Calculated properties

r²SCAN predicts that Sc₃GaO₆ (Cmc2₁, no. 36) (temp. 600 K) has a frequency ω at which the normalized cumulative κL reaches 50% of 84 1/cm and a frequency ω at which the normalized cumulative κL reaches 90% of 291 1/cm. r²SCAN predicts that La₆MoO₁₂ (R3̄, no. 148) (temp. 300 K) has a lattice thermal conductivity along the a axis within a single 100 nm grain of 2.1 W/m-K, an intragrain lattice thermal conductivity along b for a grain size of 100 nm of 2.1 W/m-K and a phonon thermal conductivity in the c direction inside one 100 nm grain of 2.5 W/m-K. r²SCAN predicts that M-type TbTaO₄ (temp. 600 K) has a lattice thermal conductivity (κl) along [100] of 3.5 W/m-K, a LTC along the b-axis of 2.5 W/m-K and a c-axis lattice thermal conductivity of 3.5 W/m-K. r2SCAN+U predicts that MnPtF₆ (R3̄, no. 148) (temp. 600 K) has a frequency below which phonons contribute 50% of κL in 100 nm grains of 55 1/cm and a frequency below which phonons contribute 90% of κL in 100 nm grains of 162 1/cm.